Calculated properties

[RPA@r2SCAN] SnGeC2 (space group Amm2, #38): energy of mixing from GeC and SnC in the Cmmm structure = 44.67 meV/atom